Simulation summary

* dirhodium trisulfide (Rh2S3) in R-3: r2SCAN electron mass m* in the basal (ab) plane 0.90 m_0, electron effective mass along c 0.43 m_0
* C10H16O4S2 in P-1: r²SCAN+rVV10 electron m* at 13° relative to [1−1−1] 1.8 m_0, electron m* at 17° relative to [1−11] 6.9 m_0, electron m* at 16° relative to [11−1] 8.8 m_0
* C7H5Br2NS in P21/c: r²SCAN+rVV10 m_e* (7° from a*) 1.7 m_0, b-axis electron effective mass 3.3 m_0, effective electron mass at 7° to the c direction 11 m_0
* PdCdCs2F6 in I4/mmm: r2SCAN electron mass m* in the basal (ab) plane 2.1 m_0, electron effective mass along c 22 m_0
* BiAcRa2O6 in R-3: r2SCAN electron mass m* in the basal (ab) plane 0.48 m_0, electron effective mass along c 0.51 m_0
* Pt3P2S8 in P-3m1: r²SCAN+rVV10 electron mass m* in the basal (ab) plane 0.56 m_0, electron effective mass along c 1.9 m_0
* Ga3NaTe5 in R32: r²SCAN+rVV10 electron mass m* in the basal (ab) plane 0.89 m_0, electron effective mass along c 1.7 m_0
* MnBaBr4 in I41/amd: r²SCAN+U+rVV10 electron mass m* in the basal (ab) plane 1.7 m_0, electron effective mass along c 1.4 m_0
* KCoAu3(CN)6 in P312: r2SCAN electron mass m* in the basal (ab) plane 6.2 m_0, electron effective mass along c 1.8 m_0
* C20H18N4NiO6 in P-1: r²SCAN+rVV10 electron m* at 9° relative to [110] 6.5 m_0, effective electron mass at 9° to the ab-plane normal 16 m_0
* VOCl3 in Pnma: r²SCAN+rVV10 b-axis electron effective mass 8.1 m_0, electron effective mass along [100] 23 m_0, electron effective mass along c 36 m_0
* C26H20B2Cl2N4O4 in P-1: r²SCAN+rVV10 electron effective mass along [100] 3.0 m_0
* AgRaF4 in I4/mcm: r2SCAN electron mass m* in the basal (ab) plane 15 m_0
* strontium selenate (SrSeO4) in Cmce: r2SCAN electron effective mass along [100] 0.54 m_0, electron effective mass along c 0.55 m_0, b-axis electron effective mass 0.63 m_0
* GaRb2CsO3 in C2/m: r2SCAN electron m* at 2° relative to [101] 0.37 m_0, b-axis electron effective mass 0.38 m_0, electron m* at 3° relative to [10−1] 0.43 m_0
* NbTiCrO6 in P42nm: r²SCAN+U electron mass m* in the basal (ab) plane 1.7 m_0, electron effective mass along c 1.1 m_0
* In2GaPuBr6 in R3: r²SCAN+rVV10 electron mass m* in the basal (ab) plane 26 m_0, electron effective mass along c 22 m_0
* SnBaNa2S4 in I-42m: r²SCAN+rVV10 electron mass m* in the basal (ab) plane 0.44 m_0, electron effective mass along c 0.47 m_0
* Sr3LaC2N4F5 in Cm: r2SCAN b-axis electron effective mass 5.6 m_0, electron m* at 9° relative to [101] 6.4 m_0, electron m* at 9° relative to [10−1] 9.2 m_0
* SrLaFeSnO6 in Pc: r²SCAN+U effective electron mass at 14° to the ab-plane normal 49 m_0
* SnCrMgLaO6 in Pc: r²SCAN+U b-axis electron effective mass 1.2 m_0, effective electron mass at 8° to the c direction 1.6 m_0, m_e* (8° from a*) 1.7 m_0
* BaHgCdBr6 in P312: r²SCAN+rVV10 electron mass m* in the basal (ab) plane 0.56 m_0, electron effective mass along c 0.48 m_0
* UKRb2F6 in P21/c: r²SCAN+U effective electron mass at 3° to the ab-plane normal 0.53 m_0, electron effective mass perpendicular to that direction 0.54 m_0
* NaSCN·2H2O in C2/c: r²SCAN+rVV10 effective electron mass at 6° to the c direction 0.56 m_0, m_e* (6° from a*) 0.69 m_0, b-axis electron effective mass 0.79 m_0
* C8H13Cl2N5O4Zn in P-1: r²SCAN+rVV10 effective electron mass at 10° to the a direction 11 m_0, electron effective mass at 7° from the b axis 32 m_0
* BiNa2CsBr6 in R3: r²SCAN+rVV10 electron mass m* in the basal (ab) plane 2.4 m_0, electron effective mass along c 14 m_0
* InBiS in C2/m: r²SCAN+rVV10 b-axis electron effective mass 0.13 m_0, effective electron mass along c* 0.13 m_0, electron effective mass along [100] 0.31 m_0
* C19H13ClN2 in P-1: r²SCAN+rVV10 m_e* (⊥ ac) 1.9 m_0, m_e* (11° from a*) 4.4 m_0, effective electron mass at 9° to the c direction 6.1 m_0
* AgHBr3 in P-1: r²SCAN+rVV10 electron m* at 27° relative to [110] 2.8 m_0, effective electron mass at 21° to the a direction 8.0 m_0, effective electron mass at 19° to the ab-plane normal 14 m_0
* OsPr3O7 in Cmcm: r2SCAN electron effective mass along c 0.56 m_0, electron effective mass along [100] 3.7 m_0, b-axis electron effective mass 6.5 m_0
* vanadium trioxide (V2O3) in Iba2: r²SCAN+U electron effective mass along [100] 2.4 m_0, electron effective mass along c 2.5 m_0, b-axis electron effective mass 2.8 m_0
* ZnAcGeI in R-3m: r²SCAN+rVV10 electron mass m* in the basal (ab) plane 0.15 m_0, electron effective mass along c 1.8 m_0